First-principles data

* In3GaPSb3 in Pm: SOGGA formation energy from the elements -0.02 eV/atom
* silver bismuth fluoride AgBiF<sub>4</sub> in I4<sub>1</sub>/amd, (001) plane strained biaxially by +1.6%: CAM-B3LYP volume per atom 15.7 A^3/atom
* SnSTe in P-6m2: rVV10 crystallographic density D<sub>x</sub> 5.575 g/cm^3, mean nearest-neighbour distance 2.956 Å, a 4.011 Å, lattice parameter c 11.90 Å, Sn-site bond length averaged over the 6 nearest neighbours 2.956 Å
* Heusler MnCo<sub>2</sub>Si in Fm-3m, (001) plane strained biaxially by +1%: PBEsol magnetization M 1.25 μB per atom [measured: unstrained MnCo2Si (L2_1 Heusler, Fm-3m): saturation moment per atom 1.25 μB]
* RhSbO<sub>4</sub> in Cmmm: r2SCAN density of states within about 0.2 eV of the Fermi energy 0.093 states/eV per atom
* W-Ni-Zn compound WNi<sub>3</sub>Zn<sub>2</sub> in P4/mmm: PET-OMat-S (machine-learned potential) volume per atom 12.5 A^3/atom
* yttrium nitride Y<sub>3</sub>N<sub>2</sub> in R-3m: LDA (VWN) density of states within about 0.2 eV of the Fermi energy 0.660 states/eV per atom
* barium lanthanum yttrium oxide Ba<sub>3</sub>La<sub>3</sub>YO<sub>9</sub> in R3: r2SCAN+D3(BJ) (remark: doubtful: it includes the strain energy of another functional's geometry) formation energy from the elements -3.36 eV/atom
* copper tungsten arsenide Cu<sub>3</sub>WAs<sub>2</sub> in P-4m2: HSE06 volume per atom 14.8 A^3/atom
* TiPt2S2Se4 in P3m1, at 1 GPa: rVV10 calculated band gap 0.00 eV
* cesium aluminum gallium fluoride Cs<sub>2</sub>AlGaF<sub>8</sub> in I4/mmm: PBEsol calculated band gap 6.03 eV
* fluorite-type germanium dioxide: PBEsol+D3(BJ) (remark: doubtful: it includes the strain energy of another functional's geometry) relative energy E<sub>rel</sub> (reference: Pa-3 structure) 398.0 meV per atom
* Mg-La-Y-Al compound MgLaYAl in F-43m: LDA formation energy from the elements -0.27 eV/atom
* tetragonal BeCdGeS4 in I-4, no. 82: PBEsol average high-frequency dielectric constant 6.482, n<sub>avg</sub> (long-wavelength limit, mean over directions) 2.546, Δn (n<sub>e</sub> − n<sub>o</sub>) -0.026
* TaW7 in P4/mmm: EAM (force field) (remark: without LO-TO splitting) highest-frequency Γ mode without LO–TO splitting 229 cm-1
* titanium zirconium vanadium germanide Ti<sub>2</sub>ZrVGe<sub>2</sub> in P-4m2: PET-OMat-S (machine-learned potential) (remark: without LO-TO splitting) highest-frequency Γ mode without LO–TO splitting 318 cm-1
* calcium cobalt manganese germanide CaCoMnGe<sub>2</sub> in I-4m2, (001) plane strained biaxially by +1.5%: PET-OMat-S (machine-learned potential) elastic strain energy 2.721 meV per atom, mean in-plane stress (negative in compression) 1.660 GPa
* tin lead silicide Sn<sub>4</sub>PbSi<sub>3</sub> in R3m, at the lattice parameters of Sn<sub>4</sub>GeSi<sub>3</sub>: PBEsol (remark: without LO-TO splitting) highest-frequency Γ mode without LO–TO splitting 458 cm-1
* ReB3 in R-3m: PBEsol density of states within about 0.2 eV of the Fermi energy 0.329 states/eV per atom
* Tl2NaIrF6 in Fm-3m: PET-MAD-S 1.6 (machine-learned potential) volume per atom 15.5 A^3/atom
* magnesium hafnium zirconium nitride Mg<sub>2</sub>HfZrN<sub>4</sub> in P2/m: MS1 harmonic mean of the directional hole effective masses 0.470 m_e
* lanthanum lutetium cobalt silicide La<sub>3</sub>LuCo<sub>4</sub>Si<sub>4</sub> in I4mm: PBEsol (remark: doubtful: it relaxed to a cell whose proportions differ from the given one's by over 8%) formation energy from the elements -0.73 eV/atom
* CsSrBiBr6 in P312: r2SCAN effective mass of electrons 1.13 m_e
* KRbPdH2 in Cmcm: r2SCAN average high-frequency dielectric constant 4.706, n<sub>avg</sub> (long-wavelength limit, mean over directions) 2.169